First-principles data

clean GaAs(001)-c(4×4)β surface, reaction NH2N(CH3)2(g) → NH2* + N(CH3)2* (dissociative adsorption) at the two atoms of one dimer (bare As and bare As), the dimer is the middle one of its block, 1.28 nm² cell by HSE06-D3(BJ)//r2SCAN+rVV10 (remark: not checked against measurements; other bonds change too) => E(product) − E(separated reactants) -0.10 eV
otherwise H-covered Ge(001)-2×1, reaction Ga(CH3)2* + H* → GaCH3* + CH4(g) (elimination from an adsorbed fragment; the group's CH3 leaves with the other site's H) at the two atoms of one dimer (Ge-Ga(CH3)2 and Ge-H), 2.56 nm² cell by HSE06-D3(BJ)//r2SCAN+rVV10 (remark: not checked against measurements) => reaction energy ΔE_r to the isolated products 0.69 eV, ΔE_rxn (adsorbed products, before desorption) 0.51 eV, energy required to desorb the gaseous product 0.19 eV
the reaction CHNH2* → CHNH* + H* on Si-terminated Mo5Si3(110) by r2SCAN+rVV10//rev-vdW-DF2 (remark: not checked against measurements) => reaction energy for separately adsorbed reactants and products -0.39 eV
adsorbate-free Pt(111), reaction AlMe3 → AlMe2* + Me* (dissociative adsorption), 1.07 nm² cell by RPBE//r2SCAN+rVV10 (remark: not checked against measurements; its electronic state is in doubt; other bonds change too) => E(product) − E(separated reactants) -2.02 eV
surface reaction Al(CH3CH(CH2)CH3)3Cl(ads) → Al(CH3CH(CH2)CH3)2Cl(ads) + CH3CH(CH2)CH3(ads) on aluminum-terminated NiAl(100) by r2SCAN+rVV10//rev-vdW-DF2 (remark: this method puts whole depositions too far uphill) => reaction energy for separately adsorbed reactants and products -1.06 eV
reaction SiBr2Cl2* → SiBrCl2* + Br* on Si-terminated ZrSi2(021) (axes c < a < b) by RPBE//rev-vdW-DF2 (remark: not checked against measurements) => reaction energy for separately adsorbed reactants and products -1.34 eV
SrTiO3 (amorphous), reaction Ti-O + NH3 → Ti-NH2 + H-O of one molecule with one Ti-O bond, lowest found in a search over such bonds by PBE0-D3(BJ) on r2SCAN+rVV10 geometries (remark: the same calculation in r2SCAN+rVV10 missed its lab check on reaction energies; a learned potential made the glass; the search is unsure in glasses with a metal; the attacked bond doesn't fully break) => energy change on reaction, starting from the free gas and the gas-free glass (negative when favoured) -0.23 eV
hydrogen loss from adsorbed CCHCHCHCHC (CCHCHCHCHC* → CCHCHCCHC* + H*) on the Mo/Si-terminated (110) slab of tetragonal MoSi2 by optB88-vdW//rev-vdW-DF2 (remark: not checked against measurements) => reaction energy for separately adsorbed reactants and products 0.16 eV
BPSG dielectric containing three boron and two phosphorus atoms per 14 silicon atoms (represented by Si28B6P4O75), reaction B-O + CH3OH → B-OCH3 + H-O of one molecule with one B-O bond, at one 1.37 Å bond picked for a low transition state, with the attacked B bonded to 3 O, and the leaving O to 1 B and 1 Si at an angle of 125° to the bond by PBE0-D3(BJ) on r2SCAN+rVV10 geometries (remark: the same calculation in r2SCAN+rVV10 missed its lab check on reaction energies; the glass is a bond-switching model) => energy change on reaction, starting from the free gas and the gas-free glass (negative when favoured) -0.17 eV
CF2C(O)CC(CF3)O* → CF2C(O)CC(CF2)O* + F* step on the (001) face of Al/Cu-terminated η2-CuAl, indexed with b < c < a by r2SCAN+rVV10//rev-vdW-DF2 (remark: not checked against measurements) => reaction energy for separately adsorbed reactants and products -1.12 eV
reaction Hf(MeCp)(NH)* → Hf(NH)* + (MeCp)* on Hf/N-terminated HfN(100) by RPBE//rev-vdW-DF2 (remark: this method puts whole depositions too far uphill) => reaction energy for separately adsorbed reactants and products 1.37 eV
CH3OH* → CH3* + OH* on CO-precovered Ir(111) (7.8 CO/nm²), 1.03 nm² cell by r2SCAN+rVV10//rev-vdW-DF2 (remark: not checked against measurements; the layer rearranges into a higher form than its reference, and a lower one may exist) => reaction energy for separately adsorbed reactants and products 0.30 eV
clean Cu2O(111) slab, etch step COF2(g) → COF (on 1 Cu and 1 O) + F (on 2 Cu), with the surface's Cu-Cu formed, and Cu-Cu, Cu-Cu, Cu-O and Cu-O parted (COF2 breaking its C-F bond), 1.24 nm² cell by RPBE//r2SCAN+rVV10 (remark: not checked against measurements; the reference surface relaxed to a lower form; the surface is metastable, as it has a lower form) => energy of the product relative to the separated reactants -1.09 eV
reaction AlH(CH3)2* → Al(CH3)2* + H* on Al-terminated γ-TiAl(110) precovered with 7.3 I per nm², 1.37 nm² cell by rev-vdW-DF2 (remark: this method puts whole depositions too far uphill; the surface itself rearranges; the layer rearranges into a lower form than its reference; an adsorbed state may be short-lived; the layer has a lower arrangement that the search missed; the search may have missed a lower arrangement of the layer; may include a further rebuilding of the surface) => reaction energy for separately adsorbed reactants and products -0.91 eV
Si2H6* → 2 SiH3* on I-precovered Mo(110) (6.2 I/nm²), 1.12 nm² cell by rev-vdW-DF2 (remark: not checked against measurements; it may split as it lands; an adsorbed state may be short-lived) => reaction energy for separately adsorbed reactants and products -1.44 eV
CH2CCH(CH2)O* + O* -> CH2CH(O)CCH* + OH* on Rh (100) by optB88-vdW//rev-vdW-DF2 (remark: not checked against measurements) => reaction energy for separately adsorbed reactants and products -0.39 eV